DFT results

r2SCAN run on TbMgNi2Sb2 in R3m, #160 finished: volume = 20 Å3/atom
r2SCAN run on Sc2ZrTiN4 in I4/mmm, #139 finished: volume = 11 Å3/atom
r2SCAN run on ScPtZn in Pnma, #62 finished: volume = 17 Å3/atom
r2SCAN+D4 run on AcCBr in C2/m, #12 finished: volume = 27 Å3/atom